DFT results

* Nb migration along the Ti-terminated Rh(111)/TiN(111) coincidence interface, domain-matched at 16:13 surface unit cells, 13.9° twist, TiN carrying strains of -0.4% and -0.4%: r2SCAN (remark: this method missed its lab check; an idealized interface; metastable, as the host can rebuild around the defect) segregation energy from the energetically most favorable site in bulk rhodium (negative if exothermic) 0.19 eV
* As diffusion within the Σ5 symmetric tilt grain boundary with (210) boundary plane and [001] tilt axis in fcc Rh: RPBE (remark: the same calculation in r2SCAN missed its lab check) segregation energy from the energetically most favorable site in bulk rhodium (negative if exothermic) -1.17 eV